Calculated properties

Calculations on gaseous (CH3)2CHNCHNC(CH3)2 with ωB97M-V//ωB97X-D3(BJ) (remark: not checked against measurements; the ion is at best metastable) yield an AEA of -0.13 eV.
Calculations on the cleavage of the Si–Si bond in the Si cluster model Si(SiH3)2(OH)-SiH3 by HF in water (no further explicit waters, etchant at 1 mol/L, direct path with no adduct) with ωB97M-V/SMD//B3LYP-D4 (remark: this method missed its lab check) yield an electronic energy of the pre-reaction complex with respect to the separated reactants of -29.8 kJ/mol, an electronic energy of the transition state relative to the separated reactants (Si-F forms, Si-Si breaks and H transfer) of 129.7 kJ/mol and an E_elec(PC) rel. to isolated reactants of -138.1 kJ/mol.
With harmonic transition-state theory on r²SCAN+rVV10//rev-vdW-DF2, we obtain for the reaction NH* + O* → OH* + N* on Ni/Si-terminated NiSi(111) (remark: the same calculation in rev-vdW-DF2 missed its lab check on barriers; a much lower path may exist) a log10(kf/s⁻¹) at 200 °C, per site at unit coverages of -0.3, a log10(kf/s⁻¹) at 300 °C, per site at unit coverages of 2.0, a log10(kf/s⁻¹) at 400 °C, per site at unit coverages of 3.7 and a log₁₀(k_−1/s⁻¹), reverse step, per site with θ = 1 for each reacting adsorbate, T = 300 °C of 7.5.
With transition-state theory on rev-vdW-DF2//r²SCAN+rVV10, we obtain for the reaction [C4H10O2Si]H* + HfCp(NMe2)3 → [C4H10O2Si]Hf(C5H5)(NMe2)2* + HNMe2 (HfCp(NMe2)3 = (cyclopentadienyl)tris(dimethylamido)hafnium) at a full inhibitor layer of butyltrihydroxysilane (bound by Si(nBu)(OH)3 + H* → SiC4H11O2* + H2O; 2.8 per nm²), less one molecule per cell, on a-SiO2 with a surface OH coverage of 4.1 per nm² (1.45 nm² supercell, gas pressure 10 Pa) (remark: not checked against measurements; one patch of a glass that a learned potential made; the slab has a lower form; with estimated vibrations) a base-10 logarithm of the reverse rate coefficient in s⁻¹ at 250 °C of 7.6 and a log10 of the fraction of impinging molecules that react at 250 °C of 0.0.